Calculated properties

Calculations on O at a (11-22)[1-100] STGB in hcp Ru (interstitial segregant, 1.06 atoms/nm² of boundary) with LAK + Landauer transport (remark: the same calculation in r2SCAN missed its lab check on pure metals' clean boundaries; may not be converged) yield an excess specific resistance relative to the clean boundary of 0.075 fΩ m², a resistance-area product of 0.468 fΩ m², an average reflection probability R of 44.1 % and a Landauer conductance per unit area of 0.9418 ×10¹⁵ S/m².

With transition-state theory on HSE06-D3(BJ)//r²SCAN+rVV10, we obtain for the reaction PH* → P* + H* (decomposition of an adsorbed fragment; the group's H moves to a surface Si atom that is two bonds from its site) bridging the two atoms of one dimer (Si and Si) on otherwise adsorbate-free Si(001)-(2×1) (2.36 nm² supercell) (remark: r2SCAN+rVV10 missed its lab check on barriers; the path was followed in a higher electronic state) a log10 k (k in s⁻¹) at 400 °C of 5.2, a log10 k (k in s⁻¹) at 600 °C of 6.9, a log10 k (k in s⁻¹) at 800 °C of 8.1 and a log10 k (k in s⁻¹) at 1000 °C of 8.8.

Calculations on the surface step Mo(CH<sub>2</sub>CHCH<sub>2</sub>)<sub>4</sub>* + O* → Mo(CH<sub>2</sub>CHCH<sub>2</sub>)<sub>3</sub>(CH<sub>2</sub>CHCH)* + OH* on the (110) face of molybdenum with harmonic transition-state theory on r²SCAN+rVV10//rev-vdW-DF2 (remark: the same calculation in rev-vdW-DF2 missed its lab check on barriers) yield a log10 of the forward reaction rate per site in s⁻¹ at unit coverages and 200 °C of -2.5, a log10 of the forward reaction rate per site in s⁻¹ at unit coverages and 300 °C of 0.0, a log10 of the forward reaction rate per site in s⁻¹ at unit coverages and 400 °C of 1.8 and a log10 k<sub>b</sub> (s⁻¹ per site, unit coverages) at 300 °C of -30.0.

Calculations on the bimolecular gas-phase abstraction step CH<sub>3</sub> + SiHCl<sub>3</sub> → CH<sub>4</sub> + SiCl<sub>3</sub> with ωB97X-D3(BJ) yield a length of the new carbon–hydrogen bond in the second reaction product of 1.10 Å, a Mayer bond order of the new C-H bond in the second product of 1.00 and a q<sub>Hirshfeld</sub>(C) in product 2 of -0.17 e.

With ωB97X-D3(BJ), we obtain for an intermediate minimum on the potential energy surface for the gas-phase ligand exchange RhCl(CO)<sub>2</sub> + SiH(CH<sub>3</sub>)<sub>3</sub> → RhH(CO)<sub>2</sub> + SiCl(CH<sub>3</sub>)<sub>3</sub> (singlet spin state, its reacting bonds limited to the old rhodium–chlorine and the new rhodium–hydrogen) an entropy change from the isolated reactants at 298 K and 1 bar of -168.1 J/(mol K), a Rh···Si separation in the additional bonding contact between the reactants of 2.33 Å, a Mayer bond order of the additional Rh–Si bond between the two reactants of 0.90 and a net Hirshfeld charge on the first reactant moiety of 0.00 e.

With r²SCAN-D4//ωB97X-D3(BJ), we obtain for the gas-phase dissociative electron attachment e⁻ + WHF2 → WHF⁻ + F (remark: not checked against measurements; a ground state's spin is unsure) a thermochemical threshold E<sub>th</sub>(0 K) of 4.97 eV.

With DD-r²SCAN, we obtain for Al on La's site next to a vacancy of O in hexagonal La2O3 (P-3m1) (in its lowest form at each charge) (remark: its two charges lie on unlike sites or axes; not checked against measurements) a (+1/0) thermodynamic transition level above the valence band edge of 4.99 eV, a shift per unit pressure of the (+1/0) defect level measured from the valence band edge, E<sub>T</sub> − E<sub>V</sub> of 6 meV/GPa and a pressure derivative of the (+1/0) level depth below the conduction-band minimum of -3 meV/GPa.

With r²SCAN+rVV10, we obtain for the reaction O-[C4H12NSi]* + MoCp2H2 → O-MoH(C5H5)2* + [C4H12NSi]H (MoCp2H2 = bis(cyclopentadienyl)dihydridomolybdenum) at a full inhibitor layer of bis(dimethylamino)dimethylsilane (bound by SiMe2(NMe2)2 + H* → SiC4H12N* + C2H7N; 1.8 per nm²) on amorphous Al2O3 with 7.2 OH per nm² (1.11 nm² cell) (remark: not checked against measurements; one patch of a glass that a learned potential made; the slab has a lower form) a reaction energy with the products still adsorbed, referenced to the separated reactants of 1.46 eV.

With RPBE on r²SCAN+rVV10 geometries, we obtain for one Pt atom on free-standing graphene with a six-atom hole (one ring) whose 6 rim atoms are replaced by O (remark: the same calculation in r2SCAN+rVV10 missed its lab check) an adsorption energy at the most stable site, relative to the isolated atom (positive = bound) of 1.92 eV, a relative energy of the permeation transition state (reference: isolated atom) of 0.09 eV, an energy of the most strongly bound site measured from the adatom state on the pristine sheet of -0.83 eV and an energy at the top of the pass-through path measured from the adatom state on the pristine monolayer of 1.18 eV.

With transition-state theory on r²SCAN+rVV10, we obtain for the reaction OctSH → C8H17S* + H* (by C-H scission; OctSH = 1-octanethiol) on clean W(110) surface (10 Pa gas pressure, 1.48 nm² cell) (remark: this method missed its lab check on sticking probabilities; crowded by its periodic images; with estimated vibrations) a log10 of the net turnover frequency in s⁻¹ at 150 °C, neglecting competing reactions of 3.5, a log10 of the net turnover frequency in s⁻¹ at 250 °C, neglecting competing reactions of 4.2, a log10 of the net turnover frequency in s⁻¹ at 350 °C, neglecting competing reactions of 4.2 and a log10 of the net turnover frequency in s⁻¹ at 450 °C, neglecting competing reactions of 4.2.

With ωB97M(2)//PBE0-D3(BJ), we obtain for the gas-phase reaction YCp2Me → YCp2 + Me (remark: not checked against measurements) a BDE at 298 K of 284.3 kJ mol⁻¹.

With r2SCAN, we obtain for copper diffusing by the vacancy mechanism in hafnium diboride (#191) (substituting for Hf, as a complex with a vacant Hf site) (remark: this method missed its lab check; may not be converged with the cell's size; an upper bound) an extrinsic diffusion activation energy (fixed vacancy concentration) of 4.68 eV.

Calculations on an O atom (neighbours Ga at 1.83 Å (which has 4 O), Ga at 1.85 Å (4 O), Ga at 2.05 Å (6 O)) in amorphous mixed oxide of indium, gallium and zinc in the atomic proportions 1:3:6 (pristine, quenched model 3) with LAK ΔSCF on r²SCAN geometries (remark: not checked against measurements; a learned potential made the glass) yield an O 1s core-level shift (CLS) from the mean O binding energy in the pristine film of 0.45 eV.

With HSE06 on r²SCAN geometries, we obtain for a Zn atom (bonded to 4 O; 3.83 Å from the defect) at an O vacancy holding one H (charge -1; as H on metal; the missing O was bonded to 2 In and 2 Zn; nearest metals Zn at 1.6 Å, In at 1.9 Å, Zn at 2.3 Å, In at 2.8 Å and Zn at 3.5 Å) in amorphous mixed oxide of indium, gallium and zinc in the atomic proportions 1:1:2 (remark: such values missed their lab check; a learned potential made the glass; metals trap two of the electrons, and in HSE06 such forms are almost never as stable as charge +1) a ⁶⁷Zn quadrupolar coupling constant C_Q of -13.6 MHz.

With r²SCAN+rVV10 + transition-state theory with a kT/h prefactor, we obtain for a regular Al-O bond near the interface of Al2O3 on Ge(001) (0.9 Å into the amorphous Al2O3 from interface 1, the upper (001) face of Ge against Al2O3, total charge 0, reaction: Al-O + H2 → Al-H + H-O) (remark: one path at one site in one model; not checked against measurements) a common logarithm of the forward rate coefficient in s⁻¹, with zero-point correction, at 125 °C of -17.1 and a common logarithm of the forward rate coefficient in s⁻¹, with zero-point correction, at 400 °C of -4.6.

With ωB97M-V//ωB97X-D3(BJ), we obtain for the gas-phase dissociation C2H3⁺ → C2H2 + H⁺ (parent molecule: vinyl radical) (remark: not checked against measurements) a dissociation energy (T = 0 K) of 6.53 eV.